rev-vdW-DF2 run on boron nitride (space group No. 187), +3% biaxial strain in the (0001) plane (remark: doubtful: the k-points may have missed a band edge, or a crossing of bands) finished: mean electron effective mass = 0.83 electron masses
PBEsol run on Hf₂Zr₃O₁₀ (space group No. 139), +1.2% biaxial strain in the (001) plane finished: mean electron effective mass = 0.81 electron masses
MS2 run on SrSnF4 (space group R-3m) finished: mean electron effective mass = 0.62 electron masses
PBEsol run on orthorhombic iron diselenide (remark: doubtful: the gap is so narrow that the bands may be inverted) finished: mean electron effective mass = 1.29 electron masses
LDA run on O3-nickel dioxide, +1.2% biaxial strain in the (0001) plane finished: mean electron effective mass = 0.94 electron masses
r2SCAN run on HfSnGe₂O₈ (space group No. 82) finished: mean electron effective mass = 0.31 electron masses
PBE run on RbTlF₄ (space group No. 127) finished: mean electron effective mass = 0.58 electron masses
PBE+U run on Pb₂SnTiO₆ (space group No. 99) finished: mean electron effective mass = 0.51 electron masses
PBE run on β-quartz silica, +3% uniaxial strain along [1-100] finished: mean electron effective mass = 0.52 electron masses [observed: SiO2 (amorphous): electron mass 0.5 m_e (film, tunnelling effective mass, thermally grown thin oxide, Fowler-Nordheim tunnelling)]
AM05 run on barium indium niobate (space group No. 38) finished: mean electron effective mass = 2.37 electron masses
LDA run on Cs2LiVS4 (space group Fddd), +1.2% uniaxial strain along [010] finished: mean electron effective mass = 1.34 electron masses
PBE run on InGaAlP₃ (space group No. 44), +3% biaxial strain in the (001) plane, other dimensions held finished: mean electron effective mass = 0.09 electron masses
PBE+D3(BJ) run on Sn₃SiO₈ (space group No. 65), +2% biaxial strain in the (100) plane finished: mean electron effective mass = 0.15 electron masses
r2SCAN run on potassium hexabromoselenate (space group No. 225), -2% uniaxial strain along [111] (remark: doubtful) finished: mean electron effective mass = 0.35 electron masses
PBE run on LaZnPO (space group No. 129), -1% biaxial strain in the (100) plane finished: mean electron effective mass = 0.26 electron masses
LDA run on BeZnSnGeP₄ (space group No. 82), +1.5% shear strain between [001] and [110] finished: mean electron effective mass = 0.43 electron masses
PBEsol run on GeSiO₃ (space group No. 38) finished: mean electron effective mass = 0.46 electron masses
PBEsol run on GeSi₇ (space group No. 25), +3% shear strain between [100] and [010] (remark: doubtful: the gap is so narrow that the bands may be inverted) finished: mean electron effective mass = 0.27 electron masses
PBEsol run on CaSnZr2O6 (space group P4/mmm) (remark: doubtful) finished: mean electron effective mass = 0.70 electron masses
r²SCAN+rVV10 run on Ba₂ZrPbO₆ (space group No. 225), -1% biaxial strain in the (001) plane (remark: doubtful) finished: mean electron effective mass = 0.37 electron masses
PBEsol run on ZrHfO₄ (space group No. 115) finished: mean electron effective mass = 0.80 electron masses
PBEsol run on ScInAl₂O₆ (space group No. 146), +1% biaxial strain in the (10-10) plane finished: mean electron effective mass = 0.40 electron masses
PBEsol run on Al₄As₃Sb (space group No. 8), +1% biaxial strain in the (010) plane finished: mean electron effective mass = 0.10 electron masses
PW91 run on Ca₂ScNbO₆ (space group No. 123) (remark: doubtful) finished: mean electron effective mass = 0.41 electron masses
PBEsol run on Na₂HgI₄ (space group No. 82), -1% biaxial strain in the (001) plane finished: mean electron effective mass = 0.41 electron masses
PBE run on La2YAlO6 (space group P3m1) finished: mean electron effective mass = 0.62 electron masses
r2SCAN run on Ga₈P₃As₅ (space group No. 3), -0.75% uniaxial strain along [100] finished: mean electron effective mass = 0.08 electron masses
optB88-vdW run on 2H-WSSe (space group No. 186), -2% biaxial strain in the (0001) plane finished: mean electron effective mass = 0.49 electron masses
PBE run on CsInOS (space group No. 25) finished: mean electron effective mass = 0.29 electron masses
PBEsol run on GeSiO₄ (space group No. 150), at 6 GPa finished: mean electron effective mass = 0.53 electron masses
GFN1-xTB (tight binding) run on W₄S₃Se₄Te (space group No. 8), -1.6% uniaxial strain along [010] (remark: doubtful) finished: mean electron effective mass = 0.57 electron masses
PBE run on LiC (space group No. 71), -2% biaxial strain in the (001) plane finished: mean electron effective mass = 0.59 electron masses